Task: estimate the DFT (LDA) result for Ti3Se2 (I4/mmm).
Answer: density of states within about 0.2 eV of the Fermi level 0.480 states/eV per atom

Task: estimate the DFT-r2SCAN result for the (311) face-centered cubic silver surface (12.2 Å thick).
Answer: density of states within about 0.2 eV of the Fermi level 0.248 states/eV per atom

Q: What does DFT-PBEsol give for BaCoNiP2 (I-4m2)?
A: The density of states within about 0.2 eV of the Fermi level is 0.913 states/eV per atom, the shear modulus (Hill average) is 41.62 GPa, the Young's modulus (Hill average) is 107.6 GPa, the elastic constant C11 is 166.9 GPa, the elastic constant C12 is 26.01 GPa and the elastic constant C13 is 67.26 GPa.

Q: What does DFT-HSE06 give for the (100) LaCoAl surface (P21/c) (9.4 Å thick)?
A: The density of states within about 0.2 eV of the Fermi level is 0.601 states/eV per atom.

Q: What does DFT-HSE06 give for the (110) Fe3Co2 surface (P4/mmm) (4.0 Å thick)?
A: The density of states within about 0.2 eV of the Fermi level is 0.269 states/eV per atom and the largest spin moment on one atom is 3.355 μB.

Task: estimate the DFT-HSE06 result for HfTa4Nb5 (P4/mmm).
Answer: density of states within about 0.2 eV of the Fermi level 1.183 states/eV per atom

Task: estimate the DFT-HSE06 result for the (0001) Pd3Cu surface (P63/mmc) (8.9 Å thick).
Answer: density of states within about 0.2 eV of the Fermi level 0.630 states/eV per atom

Q: What does rev-vdW-DF2 give for the (100) La4GaSb surface (C2/c) (12.3 Å thick)?
A: The density of states within about 0.2 eV of the Fermi level is 1.311 states/eV per atom.

Q: What does DFT-HSE06 give for the (001) surface of La8PdSn2 (C2/m) (19.3 Å film)?
A: The density of states within about 0.2 eV of the Fermi level is 0.738 states/eV per atom.

Q: What does TASK give for MgLaAu2Zn2 (P-3m1)?
A: The density of states within about 0.2 eV of the Fermi level is 0.515 states/eV per atom.

Task: estimate the rev-vdW-DF2 result for the (110) Ti3InAl2 surface (P4/mmm) (8.1 Å thick).
Answer: density of states within about 0.2 eV of the Fermi level 1.151 states/eV per atom

Task: estimate the r2SCAN+SOC result for the (111) WMo surface (Fd-3m) (10.9 Å thick).
Answer: density of states within about 0.2 eV of the Fermi level 0.439 states/eV per atom

Task: estimate the DFT-r2SCAN result for the (110) TiNbSi4 surface (F222) (6.2 Å thick).
Answer: density of states within about 0.2 eV of the Fermi level 0.573 states/eV per atom

Task: estimate the DFT-PBEsol result for the (101) Nb5Mo4Ru surface (P4/mmm) (12.5 Å thick).
Answer: density of states within about 0.2 eV of the Fermi level 0.842 states/eV per atom

Task: estimate the DFT-r2SCAN result for MnAl2Ge (Cmcm).
Answer: density of states within about 0.2 eV of the Fermi level 0.180 states/eV per atom, spin polarisation near the Fermi level 29.22 % and largest spin moment on one atom 0.979 μB

Q: What does BLYP give for Ti4Nb2Mo (P-1)?
A: The density of states within about 0.2 eV of the Fermi level is 1.367 states/eV per atom.